Calculated properties

We ran PBEsol on r2SCAN+rVV10 geometries on perovskite BaTiO3 ((001) film at +2% biaxial strain, space group Amm2, pseudocubic axes a ≤ b) (remark: not checked against measurements) and found that its ⟨Z*_aa⟩ of Ba is 2.83 e, its avg. Ba Born effective charge (BEC, bb component) is 2.83 e, its average c-axis Born charge of barium is 2.73 e, its ⟨Z*_aa⟩ of Ti is 5.49 e, its avg. Ti Born effective charge (BEC, bb component) is 5.50 e and its average c-axis Born charge of titanium is 6.80 e.